DFT results

Calculations on Te0.72In0.2Ge0.08 glass with r²SCAN (remark: a learned potential made the glass) yield a static k value of 24.0.
Calculations on Hf0.35Zr0.29Al0.2Nb0.16O1.98 glass with r²SCAN (remark: a learned potential made the glass) yield a static k value of 18.1.
With r²SCAN, we obtain for amorphous Hf65Y35 oxynitride with 42% N (remark: a learned potential made the glass) a static k value of 24.0.
Calculations on S0.41Sb0.31As0.18Te0.1 glass with r²SCAN (remark: a learned potential made the glass) yield a static k value of 20.9.
Calculations on silicon calcium oxynitride glass (Ca/(Si+Ca) = 0.41, N/(N+O) = 0.17) with r²SCAN (remark: a learned potential made the glass) yield a static k value of 8.91.
With r²SCAN, we obtain for amorphous Ga72Mg18Sn10 oxide (remark: a learned potential made the glass) a static k value of 11.5.
Calculations on Te0.42Sb0.25Ge0.23Se0.1 glass with r²SCAN (remark: a learned potential made the glass) yield a static k value of 41.7.
With r²SCAN, we obtain for S0.4Ge0.25Sb0.2Te0.15 glass (remark: a learned potential made the glass) a static k value of 20.5.
With r²SCAN, we obtain for Al0.79Si0.21O1.6 glass (remark: a learned potential made the glass) a static k value of 7.71.
Calculations on Se0.54As0.46 glass with r²SCAN (remark: a learned potential made the glass) yield a static k value of 11.0.
With r²SCAN, we obtain for Al0.41Si0.26Mg0.19Sr0.14O1.47 glass (remark: a learned potential made the glass) a static k value of 8.09.
Calculations on Hf0.65Ta0.22Zr0.13O2.11 glass with r²SCAN (remark: a learned potential made the glass) yield a static k value of 18.5.
Calculations on La0.59Zr0.41O1.71 glass with r²SCAN (remark: a learned potential made the glass) yield a static k value of 24.9.
With r²SCAN, we obtain for Sn0.49Zn0.26In0.15Mg0.1O1.57 glass (remark: a learned potential made the glass) a static k value of 14.3.
Calculations on Si0.39B0.31Al0.15Ti0.15O1.77 glass with r²SCAN (remark: a learned potential made the glass) yield a static k value of 5.53.
Calculations on hafnium aluminum silicon zirconium oxynitride glass (Al/(Hf+Al+Si+Zr) = 0.14, Si/(Hf+Al+Si+Zr) = 0.05, Zr/(Hf+Al+Si+Zr) = 0.05, N/(N+O) = 0.33) with r²SCAN (remark: a learned potential made the glass) yield a static k value of 21.7.